- Hf3S5Se (R3), sheet, 1 layer: PBE+D3(BJ) formation energy -1.54 eV per atom
- B6P (R-3m): HSE06@PBE calculated band gap 3.25 eV [experiment: band gap = 3.4 eV (rhombohedral, 298 K, indirect)]
- ordered PbS₀.₅Se₀.₅ (110) surface (P4/mmm), 9.0 Å thin film: LDA ionization potential 4.47 eV
- β-tin: BLYP density of states within about 0.4 eV of the Fermi level 0.575 states/eV per atom
- Sb₂POCl (100) surface (P4/nmm), 7.8 Å thin film: PBEsol ionization potential 4.78 eV
- Ge₃SSeTe (112̄0) surface (P3m1), 4.0 Å thin film: PBEsol ionization potential 4.79 eV
- Mo₃S₄Se₂, 2D form: HSE06@PBE ionization potential 5.78 eV
- MoRu (112̄0) surface (P6̄m2), 8.2 Å thin film: PBE work function 4.23 eV